Simulation summary

| formula | theory | remark | result |
|---|---|---|---|
| Mo(110) bonded to MnP-structured PtSi(210) | r²SCAN+rVV10 | this method failed its lab check | ideal work of separation 3.64 J/m2; min(W_sep, 2γ_metal) 3.64 J/m2; θ_c 85 degrees |
| Si0.21875Ge0.78125/Si0.40625Ge0.59375 on Si0.5Ge0.5(001) | HSE06+SOC | - | CBO (Si₀.₄₀₆₂₅Ge₀.₅₉₃₇₅ relative to Si₀.₂₁₈₇₅Ge₀.₇₈₁₂₅) -0.073 eV; VBO (Si₀.₂₁₈₇₅Ge₀.₇₈₁₂₅ relative to Si₀.₄₀₆₂₅Ge₀.₅₉₃₇₅) 0.196 eV; computed band gap of Si₀.₂₁₈₇₅Ge₀.₇₈₁₂₅ 0.832 eV; computed band gap of Si₀.₄₀₆₂₅Ge₀.₅₉₃₇₅ 0.955 eV |
| Cm B4C(010) on C2/c YNbO4(010) | r²SCAN+rVV10 with HSE06 band edges | - | VBO (B₄C relative to YNbO₄) 2.67 eV; CBO (B₄C relative to YNbO₄) 1.27 eV |
| R-3m CuRhO2(01-12) on Cc Cu2SiS3(010) | r²SCAN+rVV10 | - | ideal work of separation 1.29 J/m2; shortest nearest-neighbour distance across the interface 2.04 Å; interfacial dipole shift -0.28 eV |
| Ba₃Zr on an amorphous HfO₂ substrate | r²SCAN with HSE06 band edges | a learned potential made the glass; doubtful | p-type Schottky barrier 4.614 eV |
| cubic CdS(110)/AlAs(110) heterojunction | r²SCAN+rVV10 | this method missed its lab check | CBO (CdS relative to AlAs) -1.07 eV |
| 1L-Sb₂Te₃ supported on TaSe₂ | r²SCAN+rVV10 with HSE06 band edges | this method failed a lab check: a barrier's change between two contacts, against spectra | n-type Schottky barrier 0.552 eV; p-type Schottky barrier 0.182 eV |
| TiN(001) bonded to ζ-Fe2N-structured Mo₂C(110) | r²SCAN+rVV10 | - | ideal work of separation 2.87 J/m2; min(W_sep, 2γ_metal) 2.87 J/m2; θ_c 52 degrees; equilibrium interfacial distance d_0 1.88 Å |
| ZnO(101̄0)/NbB interface | r2SCAN | - | interface energy per unit area 0.73 J/m2 |
| PtGe2 on β-Ga2O3(010) | r2SCAN | - | interface energy per unit area 1.57 J/m2 |
| Pnma ThSe2(100) on P-4m2 CdZnTe2(001) [zincblende (100)] | r²SCAN+rVV10 | - | ideal work of separation 0.31 J/m2; shortest nearest-neighbour distance across the interface 2.61 Å; interfacial dipole shift -0.09 eV |
| Pnma Sb2S3(100) on P21/m HfSe3(001) | r²SCAN+rVV10 | - | ideal work of separation 0.26 J/m2; shortest nearest-neighbour distance across the interface 3.60 Å; interfacial dipole shift 0.08 eV |